With RPBE//rev-vdW-DF2, we obtain for the reaction Pt(CH3)3(Cp)* → Pt(CH2)(CH3)2(Cp)* + H* on Si-terminated PtSi(011) (axes b < a < c) precovered with 3.8 N(CH3)2 per nm² (1.58 nm² cell) an energy of the activated complex relative to the reactant in the gas phase of 2.51 eV. With rev-vdW-DF2, we obtain for the reaction chd* → cyclo[CH2CHCHCHCHCH]* + H* on Rh(111) precovered with 1.9 acac per nm² (1.57 nm² cell, acac: acetylacetonate, chd: 1,3-cyclohexadiene) (remark: this method missed its lab check on clean surfaces' barriers; any barrier to entering the layer is left out) an energy of the activated complex relative to the reactant in the gas phase of -1.89 eV. Calculations on the reaction H2O* → OH* + H* on Mo(110) precovered with 2.3 (EtCp) per nm² (1.75 nm² cell) with RPBE//rev-vdW-DF2 (remark: any barrier to entering the layer is left out) yield an energy of the activated complex relative to the reactant in the gas phase of 0.75 eV. With RPBE//rev-vdW-DF2, we obtain for the reaction Ru(C2H5)Cp(CO)2* → RuCp(CO)2* + C2H5* on Ru(10-15) precovered with 8.9 CO per nm² (1.69 nm² cell) (remark: the barrier may be far too high, as the path may not begin at the reactant's lowest pose; any barrier to entering the layer is left out) an energy of the activated complex relative to the reactant in the gas phase of 2.77 eV. Calculations on (CH$_{3}$)$_{3}$CNH$_{2}$* → CH$_{3}$C(CH$_{2}$)(CH$_{3}$)NH$_{2}$* + H* on EtCp-precovered Ir(111) (1.9 EtCp/nm²) (1.61 nm² cell) with rev-vdW-DF2 (remark: this method missed its lab check on clean surfaces' barriers; any barrier to entering the layer is left out) yield an energy of the activated complex relative to the reactant in the gas phase of -0.41 eV. Calculations on the decomposition of SiHCl$_{3}$* to SiCl$_{3}$* + H* on the Co/Si termination of CoSi(100) in the presence of preadsorbed cobalt (20.5 atoms/nm²) (1.17 nm² cell) with rev-vdW-DF2 (remark: this method missed its lab check on clean surfaces' barriers; the path may rise further; only an estimate, as no saddle converged; further bonds break past the saddle) yield an energy of the activated complex relative to the reactant in the gas phase of -0.36 eV. Calculations on the dissociation of SiH$_{2}$Cl$_{2}$* into SiH$_{2}$Cl* and Cl* on the Si-terminated NiSi$_{2}$(111) surface precovered with 15.6 Si atoms/nm² (1.15 nm² cell) with RPBE//rev-vdW-DF2 yield an energy of the activated complex relative to the reactant in the gas phase of 1.05 eV and a change in transition-state energy from the clean surface, with both energies relative to the gas of 0.01 eV. Calculations on the reaction WBr5* → WBr4* + Br* on Si-terminated tetragonal WSi2(112) precovered with 6.4 Cl per nm² (1.24 nm² cell) with optB88-vdW//rev-vdW-DF2 (remark: the same calculation in rev-vdW-DF2 missed its lab check on clean surfaces' barriers; the layer has a lower arrangement that the search missed; the surface itself rearranges; the layer rearranges into a higher form than its reference, and a lower one may exist; may include a further rebuilding of the surface; any barrier to entering the layer is left out) yield an energy of the activated complex relative to the reactant in the gas phase of -0.70 eV. With RPBE//rev-vdW-DF2, we obtain for the reaction Si(CH3)3(N(C(CH3)(NCH3))(CH3))* → Me-amd* + Si(CH3)3* on Co(0001) (Me-amd: N,N'-dimethylacetamidinate) an energy of the activated complex relative to the reactant in the gas phase of 2.32 eV. With rev-vdW-DF2, we obtain for dissociation of adsorbed AlI$_{3}$ into AlI$_{2}$* and I* on the Al/Ni-terminated (110) surface of NiAl at a Cp precoverage of 3.7 nm⁻² (1.64 nm² cell) (remark: this method missed its lab check on clean surfaces' barriers; the barrier may be too high, as the path starts above the reactants' lowest state; the saddle has no imaginary mode on a rigid slab; any barrier to entering the layer is left out) an energy of the activated complex relative to the reactant in the gas phase of 0.11 eV. Calculations on the reaction Co(Me-amd)2* → Co(CH3NC(CH2)NCH3)(Me-amd)* + H* on Si-terminated CoSi2(111) precovered with 6.1 I per nm² (1.49 nm² cell, Me-amd: N,N'-dimethylacetamidinate) with rev-vdW-DF2 (remark: this method missed its lab check on clean surfaces' barriers; the surface itself rearranges; the search may have missed a lower arrangement of the layer) yield an energy of the activated complex relative to the reactant in the gas phase of 0.89 eV. With rev-vdW-DF2, we obtain for the reaction Rh(CH2CHCH2)(CO)2* → Rh(CH2CCH2)(CO)2* + H* on Si-terminated MnP-type RhSi(011) (axes b < a < c) precovered with 7.6 CH3 per nm² (1.58 nm² cell) (remark: this method missed its lab check on clean surfaces' barriers; the barrier may be far too high, as the path may not begin at the reactant's lowest pose; the layer rearranges into a higher form than its reference, and a lower one may exist; the search may have missed a lower arrangement of the layer; the barrier may be too low, as DFT didn't follow the whole path) an energy of the activated complex relative to the reactant in the gas phase of 1.26 eV and a change in transition-state energy from the clean surface, with both energies relative to the gas of 2.27 eV.